hybrid DFT (HSE06) predicts that a (100)-oriented surface of Cs2GeI4 in I4/mmm, No. 139 (film thickness 8.7 Å) has a computed band gap of 1.56 eV.
DFT (r2SCAN) gives a (101)-oriented surface of t-HfO2 (film thickness 14.6 Å) an ionization energy of 7.05 eV.
hybrid DFT (HSE06) predicts that a (010)-oriented surface of BaCaO2 in Pnma, No. 62 (film thickness 7.3 Å) has an ionization energy of 3.58 eV.
HSE06+D3 predicts that a nanosheet of PdSnS4 in P2/m, No. 10 (layer count 2) has an ionization energy of 6.93 eV.
hybrid DFT (HSE06) gives a (010)-oriented surface of Ag2HgSiS3Se in Cm, No. 8 (film thickness 11.8 Å) a computed band gap of 1.95 eV.
DFT (r2SCAN) predicts that As substituting for Mo in scheelite-type SrMoO4 in I41/a (1 in 4) (remark: doubtful: two programs disagree under PBEsol) has a substitution energy of 5.38 eV.
PET-OMat-S (machine-learned potential) gives Ag4Zn4Al3GaTe12 in P1, No. 1 a shear modulus (Hill average) of 16.96 GPa, a Young's modulus (Hill average) of 44.75 GPa, a highest zone-centre vibration of the computed cell of 317.4 cm⁻¹, an energy of mixing from AgZnGaTe3 and AgZnAlTe3 in the Cm structure of -0.040 meV/atom, a Poisson's ratio (Hill average) of 0.319 and a longitudinal speed of sound in a polycrystal of 3.469 km/s.
hybrid DFT (HSE06) predicts that a (100)-oriented surface of Zr2Zn3 in P4/mbm, No. 127 (film thickness 6.5 Å) has a work function of 3.19 eV.